When a lead substitutional on titanium in rhombohedral barium titanate (1 in 7) is calculated with DD-r²SCANH, the theoretical maximum bandgap in the neighbourhood of the Fermi energy is 4.106 eV and the theoretical HOMO-LUMO gap is 4.106 eV. Experimentally, undoped BaTiO3 (tetragonal, P4mm) has a band gap of 3.2 eV. When P substituting for Mg in NiAs-type MgTe (P63/mmc) (1 in 24) is calculated with BLYP (remark: doubtful: it includes the strain energy of another functional's geometry), the ΔE_sub is 3.81 eV. We ran DFT-PBEsol on K substituting for Sr in SrPd4In (F-43m) (25% K) (remark: doubtful) and found that its N(E) within ~0.4 eV of EF is 0.469 states/eV per atom. When the (010) surface of BiTaO4 (Cm) (5.9 Å film) is calculated with DFT-PBEsol, the conduction band minimum below the vacuum level is 2.74 eV. We ran DFT-PBEsol on a tin substitutional on chromium (8-fold site) in trigonal VCr4Te8 (P-3m1, no. 164) (1 in 8) and found that its ΔE_sub is 0.48 eV. When a tellurium substitutional on sulfur (site 4 of 4) in weissbergite (thallium antimony sulfide) (1 in 16) is calculated with DFT-PBEsol, the lattice parameter a is 6.068 Å, the unit-cell edge length b is 6.327 Å, the c-axis length is 11.79 Å, the ⟨dNN⟩ at the dopant site is 2.861 Å and the relative change in volume per atom is 1.720 %. We ran DFT-r2SCAN on neutral helium in an interstitial position in orthorhombic MoNbTa2B4 (Amm2, no. 38) (24-atom cell, from the pure elements) and found that its energy of formation is 6.17 eV. We ran DFT-HSE06 on the (100) surface of Gd2Te3 (Pnma) (17.9 Å film) (remark: doubtful: it includes the strain energy of another functional's geometry) and found that its surface energy is 0.44 J/m². When the (100) surface of tetragonal Ni3CoFe (I4mm, no. 107) (4.9 Å film) is calculated with DFT-r2SCAN, the work function φ is 4.38 eV. We ran vdW-DF2 on a neutral zirconium-site vacancy in cubic PdZrBa2O6 (Fm-3m, no. 225) (40-atom cell) and found that its M_tot per cell is 4 Bohr magnetons and its maximum site-projected spin moment is 0.444 Bohr magnetons. We ran HSEsol on the (110) surface of cubic NiBaSb (P213, no. 198) (9.7 Å film) and found that its N(E) within ~0.2 eV of EF is 0.367 states/eV per atom. We ran DFT-r2SCAN on an aluminum substitutional on nickel in tetragonal NiTa2O6 (nickel tantalate) (P42/mnm, no. 136) (1 in 4) and found that its lattice parameter a is 4.703 Å, its c-axis length is 9.070 Å, its avg. dopant–NN distance (6 neighbors) is 1.957 Å and its relative change in volume per atom is -1.217 %.